DFT results

Compound, Space group, System, Method, Remark, Energy of substitution [eV]
Ga2GeO5, Pnnm, "P_O (site 2 of 4), 1 in 20", optB86b-vdW, doubtful: it includes the strain energy of another functional's geometry, 5.5